Calculated properties

formula  symmetry  case  functional  remark  result
orthorhombic Gd2NiZn3  Pmm2  ε = +1.5% along [010], all other strain components zero  DFT (PBEsol)  -  density of states within about 0.2 eV of the Fermi level 0.797 states/eV per atom; spin polarisation near the Fermi level 0.47 %; largest spin moment on one atom 6.839 μB; energy relative to the unstrained cell 1.609 meV/atom; uniaxial stress, positive in tension 2.020 GPa
cubic IrIn2  Fm-3m  -  DFT (r2SCAN)  -  density of states within about 0.2 eV of the Fermi level 0.471 states/eV per atom; mean Fermi velocity 8.642 10⁵ m/s; shear modulus (Hill average) 35.45 GPa; Young's modulus (Hill average) 96.90 GPa; elastic constant C11 166.4 GPa; elastic constant C12 98.36 GPa
rhombohedral TaTiCo3Cu  R3m  -  DFT (PBEsol)  -  density of states within about 0.2 eV of the Fermi level 1.243 states/eV per atom
tetragonal Sc5Cu4Al  P4/mmm  +3% uniaxial deformation along [100]  DFT (r2SCAN)  -  density of states within about 0.2 eV of the Fermi level 0.657 states/eV per atom; energy relative to the unstrained cell 3.801 meV/atom; uniaxial stress, positive in tension 2.244 GPa
C15 LuNi2  -  -  LDA (VWN)  -  density of states within about 0.2 eV of the Fermi level 0.629 states/eV per atom
Ag  -  (110) plane strained biaxially by +1.5%, remaining dimensions unchanged  SCC-DFTB (tight binding)  -  density of states within about 0.2 eV of the Fermi level 0.346 states/eV per atom; mean Fermi velocity 11.53 10⁵ m/s; energy relative to the unstrained cell 5.944 meV/atom; mean in-plane stress, positive in tension 3.225 GPa
Pt2Si  P-62m  +4.5% shear strain between [1-100] and [11-20]  DFT (r2SCAN)  -  density of states within about 0.2 eV of the Fermi level 0.195 states/eV per atom; energy relative to the unstrained cell 0.885 meV/atom; shear stress 0.528 GPa
rhombohedral ordered Ge0.5Si0.5C  R3m  -  GFN1-xTB (tight binding)  -  density of states within about 0.2 eV of the Fermi level 0.202 states/eV per atom
orthorhombic Zr2Ru3PdSi2Ge  Amm2  -  HSEsol  doubtful: the average over energy may be far from the value at the Fermi level itself, and can even change the other way  density of states within about 0.2 eV of the Fermi level 0.441 states/eV per atom
LiPd2Sb  Fm-3m  -  hybrid DFT (HSE06)  -  density of states within about 0.2 eV of the Fermi level 0.314 states/eV per atom; mean Fermi velocity 10.39 10⁵ m/s
tetragonal GdCuSi  P4/nmm  -  BEEF-vdW  -  density of states within about 0.2 eV of the Fermi level 0.346 states/eV per atom; spin polarisation near the Fermi level 15.90 %; largest spin moment on one atom 6.840 μB
orthorhombic La2NiCu  Amm2  [100], [001] shear strain component = +4.5%  v2-sregTM  -  density of states within about 0.2 eV of the Fermi level 0.975 states/eV per atom; mean Fermi velocity 2.955 10⁵ m/s
rhombohedral PdCu2In2  R-3m  -  r²SCAN+D3(BJ)  -  density of states within about 0.2 eV of the Fermi level 0.245 states/eV per atom
orthorhombic NbMo2Ge2Si4  Fmm2  -  WC+SOC  -  density of states within about 0.2 eV of the Fermi level 0.321 states/eV per atom
PbNbS3  Pm-3m  -  LDA+SOC  -  density of states within about 0.2 eV of the Fermi level 0.463 states/eV per atom
tetragonal TiIr2Al5  I4/mmm  -  DFT (PBEsol)  -  density of states within about 0.2 eV of the Fermi level 0.412 states/eV per atom; shear modulus (Hill average) 93.88 GPa; Young's modulus (Hill average) 232.4 GPa; elastic constant C11 269.6 GPa; elastic constant C12 103.4 GPa; elastic constant C13 93.27 GPa